Computed values

When CdMg2ZnS4 (P3m1) is calculated with DFT-r2SCAN, the C13 is 43.56 GPa, the C33 is 112.0 GPa, the C44 is 18.11 GPa, the ν_H is 0.347, the aggregate compressional wave velocity V_P is 5.312 km s⁻¹ and the shear sound speed (polycrystalline) is 2.570 km s⁻¹. We ran DFT-PBEsol on Ba5BiSbO2 (Cm) and found that its harmonic mean of the directional hole effective masses is 1.096 mₑ. As measured, unstrained CdSe (α, P63mc) has a band gap of 1.74 eV (298 K). We ran DFT-HSE06 on wurtzite cadmium selenide (sheared by +2.25% between the [0001] and [11-20] axes) and found that its calculated E_gap is 1.50 eV. When A15 PtCr3 is calculated with DFT-HSE06, the calculated E_gap is 0.00 eV.